Calculated properties

| Crystal | Case | Theory | Remark | Result |
|---|---|---|---|---|
| loss of one H atom from adsorbed CH$_3$CH$_2$CH to the surface, forming CH$_3$CH$_2$C* and H*, on Si-terminated Mo$_5$Si$_3$(110) | - | rev-vdW-DF2 | this method missed its lab check | E$_{TS}$ − E$_{IS}$, with the adsorbed reactant as initial state 0.53 eV |
| nitrogen vacancy near the interface of (0001)-oriented GaN with Al$_2$SiO$_5$ | 4.1 Å into the GaN from interface 1, the Ga face, (0001), of GaN against Al2SiO5, total charge +1, reaction: the N vacancy + H2 → 2 H on its cations | r2SCAN | one path at one site in one model; the H2 is bound to the site; the start is hardly a minimum; more than one step, with one saddle converged; only H's modes are counted; not checked against measurements | ZPE correction to E$_a$,fwd with ordinary hydrogen (protium) -0.063 eV; ΔE$_{ZPE}$‡ (forward, D) -0.045 eV; zero-point vibrational energy correction to the reverse activation barrier, ordinary hydrogen (¹H) -0.011 eV; zero-point energy correction to the reverse barrier for deuterium -0.008 eV; zero-point vibrational energy (ZPVE) correction to the energy of reaction, with H -0.052 eV; ZPE correction to ΔE$_{rxn}$ with D in place of H -0.037 eV |
| amorphous In-Ga-Zn oxide (In:Ga:Zn = 1:4:1) | Ga atom (bonded to 5 O; 3.70 Å from the defect) at interstitial H (charge -1; as H on metal; nearest metals Ga at 1.8 Å, In at 1.9 Å, Ga at 2.8 Å, Ga at 3.0 Å and Zn at 3.2 Å) | HSE06 on r2SCAN geometries | such values missed their lab check; a learned potential made the glass; usually not the lowest form at this charge | ⁷¹Ga quadrupole coupling constant (C_Q) -7.0 MHz |
| amorphous HfO2 on amorphous Al2O3 | O vacancy (charge +2; 5.1 Å into the amorphous Al2O3 from the interface; nearest its centre are O at 1.5 Å, Al at 1.9 Å and Al at 2.1 Å) in a stack | PBEsol on HSE06 geometries | atoms' shifts narrowly missed their lab check; one small model of the interface; includes a wider rearrangement of the stack | initial-state Al 2p binding energy shift due to the defect, for a single atom 3.3 Å from the defect centre 0.65 eV; initial-state O 1s binding energy shift due to the defect, for a single atom 3.4 Å from the defect centre 1.39 eV; initial-state Al 2p core-electron binding energy shift (ΔCEBE) induced by the defect on one atom lying 3.5 Å from its centre, the lower in value of 2 classes at that radius 0.87 eV; initial-state Al 2p BE shift due to the defect for the atom with the higher of 2 distinct values 3.5 Å from its center 1.30 eV; initial-state O 1s binding energy shift due to the defect, for a single atom 3.5 Å from the defect centre 1.11 eV |